crystal	method	electron barrier from the first layer into the second layer [eV]	hole barrier from the first layer into the second layer [eV]	calculated band gap of the first layer [eV]	calculated band gap of the second layer [eV]
In0.4375Ga0.5625As/In0.3125Al0.375Ga0.3125As on In0.25Ga0.75As(001)	HSE06 with spin–orbit coupling	0.398	0.247	0.747	1.39